Calculated properties

Compound & Symmetry & System & Functional & Remark & Result \\
\hline
ordered Hf$_{0.5}$Zr$_{0.5}$O$_2$ & #7 & Ga-Ti pair (Ga$_\text{Hf}$–Ti$_\text{Hf}$), polar orthorhombic phase, Hf and Zr in alternate (001) planes, charge 0, spin 1/2, about C1 symmetry, nucleus: Ti with 7 O at 1.85 to 2.38 Å, part of the defect, 1.85 Å from the atom with the most spin & HSE & transition-metal guests' couplings missed their lab check; a lower, rearranged state exists; much of the isotropic part may be the PAW potential's error; the orbital term is left out, and may be large & A$_{iso}$(⁴⁷Ti) 3.94 MHz \\
antiferrodistortive strontium titanium oxide & - & Ru substituting for Ti, charge +2, spin 1, about C1 symmetry, nucleus: Ti with 6 O at 1.88 to 2.01 Å, 3.93 Å from the atom with the most spin & DD-PBE0 on HSE06 geometries & hardly checked against measurements for such a metal; some of the distortion may be the host's own & A$_{iso}$(⁴⁷Ti) 0.64 MHz; A$_{dip}$(⁴⁷Ti) (A∥ = A$_{iso}$ + 2A_dip) -0.02 MHz \\
rutile titania & - & Ni substituting for Ti, charge -2, spin 1, about D2h symmetry, nucleus: Ti with 6 O at 1.87 to 2.00 Å, 3.54 Å from the atom with the most spin, mean of 4 alike & r²SCAN on HSE06 geometries & hardly checked against measurements for such a metal; in a test radical the isotropic part was over 25% off the all-electron value & A$_{iso}$(⁴⁷Ti) 0.23 MHz; A$_{dip}$(⁴⁷Ti) (A∥ = A$_{iso}$ + 2A_dip) 0.19 MHz \\
aluminium nitride & - & Hf-Ti pair (Hf$_\text{Al}$–Ti$_\text{Al}$), charge 0, spin 1, about C1 symmetry, nucleus: Ti with 4 N at 1.99 to 2.11 Å, part of the defect and with the most spin & DD-PBE0 on HSE06 geometries & transition-metal guests' couplings missed their lab check; much of the isotropic part may be the PAW potential's error; the orbital term is left out, and may be large & A$_{iso}$(⁴⁷Ti) 13.2 MHz \\